| compound | system | functional | remark | result |
|---|---|---|---|---|
| adsorbate-free Cu(100) surface | ordered monolayer of the alkyne C12H5F17 (R-C≡CH → RCC* + ½ H2, R = 1H,1H,2H,2H-perfluorodecyl), packing density 2.63 molecules/nm², 1 per supercell | r2SCAN+rVV10 on rev-vdW-DF2 geometries | this kind of calculation missed its lab check; such changes were mostly too negative | Φ_coated − Φ_uncoated 0.14 eV |
| pristine (10-10) face of AlN | ordered monolayer of the thiol C4H10S (R-SH → RS* + H*, R = butyl, H* on a surface anion), packing density 4.32 molecules/nm², 2 per supercell | BEEF-vdW on rev-vdW-DF2 geometries | this kind of calculation missed its lab check; such changes were mostly too negative | ΔΦ (vacuum level shift, no band bending) -0.24 eV |